With GGA-PBEsol, we obtain for the band of the O-H stretch of OH bonded to Si (2 modes per cell) at the reacting site before the step O-H* + Ru(EtCp)(dmpd) → O-Ru(EtCp)* + Hdmpd (dmpd = 2,4-dimethylpentadienyl) on α-cristobalite SiO2(101) with 4.9 single silanols per nm² (1.6 nm² cell) (remark: not checked against measurements; rough, from few k-points) an infrared intensity (per cell, summed over both in-plane directions) of 790 km/mol. With r²SCAN, we obtain for an O atom (neighbours Zn at 1.90 Å (which has 4 O), In at 2.13 Å (5 O), In at 2.15 Å (6 O); 2.57 Å from the defect) at interstitial H (charge -1; as H on metal; nearest metals Zn at 1.6 Å, In at 2.1 Å, In at 2.9 Å, In at 3.0 Å and In at 3.1 Å) in amorphous In-Ga-Zn oxide (In:Ga:Zn = 4:2:3) (remark: not checked against measurements; a learned potential made the glass; usually not the lowest form at this charge; without the cell's charged background, about 0.2 eV higher per unit of positive charge; with the core hole its sign may differ) an initial-state O 1s binding-energy shift (relative to its element's mean in the defect-free film) of -0.73 eV and an initial-state O 1s binding-energy shift (relative to the same atom without the defect) of -1.09 eV. With r2SCAN with HSE06 band edges, we obtain for Ge on Al's site in zinc-blende AlP in F-43m (with the pure elements as reservoirs) (remark: not checked against measurements) a formation energy with Fermi level in mid gap of 1.36 eV and a most stable charge with Fermi level in mid gap of 1 e. Calculations on interstitial Hf in monoclinic HfO2 in P21/c (net spin 0 μB at charge +4 and 1 μB at charge +3) with HSE06 (remark: an unsure charge correction; the host also self-traps holes; such barriers missed their lab check, and real ones can be far lower) yield a classical capture barrier from the configuration-coordinate curves (hole capture at charge +3) of 1.94 eV and a Marcus capture barrier (hole capture at charge +3) of 1.75 eV. With HSE06, we obtain for an oxygen vacancy (VO) in bixbyite yttrium(III) oxide (charge -1, spin 1/2, about C1 symmetry, nucleus: O with 4 Y at 2.21 to 2.29 Å, 4.54 Å from the atom with the most spin) (remark: the sign means little, as η is near 1) a quadrupole coupling eQVzz/h of ¹⁷O of 1.08 MHz and a field-gradient asymmetry η of 0.97. With r²SCAN, we obtain for an In atom (with a share of the trapped electrons; neighbours O at 2.11 and 2.21 Å; nearest metal Zn at 2.66 Å; 2.28 Å from the defect) at an O vacancy holding one H (charge -1; as H on metal; the missing O was bonded to 2 In and 1 Zn; nearest metals Zn at 1.8 Å, In at 2.3 Å, In at 2.3 Å, Ga at 3.2 Å and Ga at 3.7 Å) in amorphous InGaZnO4 with a low mass density of 4.75 g cm⁻³ (remark: a learned potential made the glass; metals trap two of the electrons, and in HSE06 such forms are almost never as stable as charge +1) a gain of s electrons in the atom's sphere (relative to the same atom without the defect) of 0.30. Calculations on the gas-phase ion-pair formation e⁻ + HtBu-amd → (CH3)3CNHC(CH2)NC(CH3)3⁺ (rearranged) + H⁻ + e⁻ (parent molecule: N,N'-di-tert-butylacetamidine) with B2GP-PLYP-D3(BJ)//ωB97X-D3(BJ) (remark: not checked against measurements) yield a thermochemical threshold energy at 0 K of 9.28 eV. With HSE06, we obtain for an N vacancy near the interface of Si3N4 on the polar faces of GaN (3.7 Å into the amorphous Si3N4 from interface 1, the Ga face, (0001), of GaN against Si3N4, at a site bonded to 3 Si) (remark: one site in one model; a metastable level; the defect moves or rebonds away from this site; includes a wider rearrangement of the stack; not converged with the cell's size; this method missed its lab check) a transition level above valence band of amorphous Si3N4 (0/-1) of 1.75 eV and a transition level below conduction band of amorphous Si3N4 (0/-1) of 2.69 eV.